Within ωB97X-D3(BJ), gaseous Zn(OEt)2⁻ (doublet, anion of: diethoxozinc) is found to have a shortest Zn-O distance (center to ligand) of 1.907 Å, a longest Zn-O distance (center to ligand) of 1.916 Å and a O-Zn-O angle of 114 degrees.